DFT results

Task: estimate the r2SCAN with HSE06 band edges result for Cr on Cu's site in Cu3POSe3 (Cm) (site 4b at 0.17 0.28 0.59, in the growth that favours it most).
Answer: formation energy with the Fermi level at midgap 3.84 eV